Calculated properties

Formula, Method, Remark, Result
amorphous Sb51Te49, r2SCAN+rVV10, a learned potential made the glass, gravimetric density 5.916 g/cm3; elastic modulus 24.2 GPa; mean coordination number 2.75; bond length averaged over all bonds 2.905 Å; formation energy 0.0262 eV/atom
melt-quenched amorphous Si24Te76, r2SCAN+rVV10, a learned potential made the glass, gravimetric density 4.775 g/cm3; elastic modulus 16.2 GPa; mean coordination number 2.53; bond length averaged over all bonds 2.605 Å; formation energy 0.0467 eV/atom
melt-quenched amorphous Sb19Ge14S47Te20, r2SCAN, a learned potential made the glass, zero-frequency dielectric constant 16.2
melt-quenched amorphous Sb49S27Se24, r2SCAN, a learned potential made the glass, zero-frequency dielectric constant 26.5
melt-quenched amorphous 70.1SiO2–20.1B2O3–9.7P2O5 (mol%), r2SCAN+rVV10, a learned potential made the glass, gravimetric density 2.218 g/cm3; elastic modulus 49.2 GPa; average cation coordination number 3.74; bond length averaged over all bonds 1.544 Å; formation energy -2.72 eV/atom
melt-quenched amorphous 62.9SiO2–14.3La2O3–22.9TiO2 (mol%), r2SCAN, a learned potential made the glass, zero-frequency dielectric constant 10.6
melt-quenched amorphous 38.1Ta2O5–41.3HfO2–11.9La2O3–8.7Nb2O5 (mol%), r2SCAN with HSE06's shift, a learned potential made the glass, computed Tauc-plot optical bandgap 4.69 eV; index of refraction at 633 nm 2.100
melt-quenched amorphous 53.8La2O3–46.2ZrO2 (mol%), r2SCAN, a learned potential made the glass, zero-frequency dielectric constant 26.7
melt-quenched amorphous Al0.46Ca0.25Sr0.22Si0.07O0.719N0.387, r2SCAN, a learned potential made the glass, zero-frequency dielectric constant 11.1
melt-quenched amorphous 64ZrO2–36GeO2 (mol%), r2SCAN with HSE06's shift, a learned potential made the glass, computed Tauc-plot optical bandgap 5.32 eV; index of refraction at 633 nm 2.015
a-Ni50B30W20, r2SCAN, a learned potential made the glass, gravimetric density 11.28 g/cm3; mean coordination number 11.6; bond length averaged over all bonds 2.416 Å; formation energy -0.0674 eV/atom
melt-quenched amorphous SiO0.11N1.26, r2SCAN+rVV10, a learned potential made the glass, gravimetric density 3.052 g/cm3; elastic modulus 254 GPa; average cation coordination number 4.05; bond length averaged over all bonds 1.737 Å; formation energy -1.19 eV/atom
melt-quenched amorphous Si0.54Al0.24Ta0.22O1.573N0.278, r2SCAN, a learned potential made the glass, formation energy -2.611 eV/atom
amorphous Si95Al5 oxynitride with 30% N, r2SCAN, a learned potential made the glass, zero-frequency dielectric constant 5.10
melt-quenched amorphous Sb29Ge23S39Te9, r2SCAN+rVV10, a learned potential made the glass, gravimetric density 4.470 g/cm3; elastic modulus 25.2 GPa; mean coordination number 2.79; bond length averaged over all bonds 2.524 Å; formation energy -0.111 eV/atom
melt-quenched amorphous Ag15Se72Te13, r2SCAN+rVV10, a learned potential made the glass, gravimetric density 5.400 g/cm3; elastic modulus 22.0 GPa; mean coordination number 2.92; bond length averaged over all bonds 2.590 Å; formation energy 0.0738 eV/atom